Calculated properties

compound  space group  system  theory  remark  result
LaSbTe  P4/nmm  (100) surface, 10.9 Å thin film  DFT-PBE  -  density of states within about 0.2 eV of the Fermi level 0.442 states/eV per atom
La2Co3  Cmce  (110) surface, 8.5 Å film  DFT-r2SCAN  -  density of states within about 0.2 eV of the Fermi level 0.831 states/eV per atom; spin polarisation near the Fermi level -39.27 %; largest spin moment on one atom 1.622 μB
Co2VTiSi2  P21/m  (010) surface, 7.3 Å thin film  WC  -  density of states within about 0.2 eV of the Fermi level 1.179 states/eV per atom
PdIn2  I4/mmm  (010) surface, 9.1 Å film  DFT-r2SCAN  doubtful  density of states within about 0.2 eV of the Fermi level 0.451 states/eV per atom
NbZrHfN3  Imm2  (010) surface, 9.0 Å thin film  DFT (LDA)  doubtful  density of states within about 0.2 eV of the Fermi level 0.408 states/eV per atom
ordered Ta0.5Nb0.5C  R-3m  -  DFT-PBE  -  density of states within about 0.2 eV of the Fermi level 0.345 states/eV per atom; mean Fermi velocity 7.506 10⁵ m/s
MnP-type PdSi  Pnma  (100) surface, 11.1 Å thin film  DFT-PBEsol  -  density of states within about 0.2 eV of the Fermi level 0.365 states/eV per atom
VS  Pnma  (100) surface, 11.7 Å thin film  DFT-PBE  -  density of states within about 0.2 eV of the Fermi level 0.869 states/eV per atom